Simulation summary

We ran r²SCAN on wurtzite ZnO and found that its ρ_calc is 5.72 g/cm^3, its energy above the convex hull of competing phases is -971 meV per atom and its atomization energy per atom is 3.79 eV/atom. As measured, ZnO (P63mc) has a density of 5.68 g/cm³ (zincite, from specific gravity) and a cohesive energy of 174 kcal/mol.
We ran HSE on rhombohedral CsGeCl₃ and found that its lattice parameter of the cubic structure calculated with HSE06 is 5.309 Å, its HSE06 frequency of the softest polar mode is -163 cm⁻¹, negative if imaginary, its HSE06 stabilization energy of the most favorable polar distortion is 199.4 meV per formula unit, its spontaneous polarisation P_s at the polar minimum in HSE06 is 33.5 μC/cm² and its HSE06 mode effective charge of the polar phonon is 6.79 e.
We ran r²SCAN on alpha-LiFePO₄ and found that its ΔH_f is -2.22 eV/atom. When LiFePO4 (Pnma) is measured, the formation enthalpy is -2.393 eV/atom (triphylite, 298 K).
When zincblende GaP is calculated with AMSET in r2SCAN, the μ_n(300 K) is 364 cm²/Vs and the 300 K hole drift mobility is 203 cm²/Vs. In the lab, GaP (F-43m) shows an electron mobility of 160 cm²/(V s) (zincblende, 300 K, drift mobility) and a hole mobility of 150 cm²/(V s) (298 K).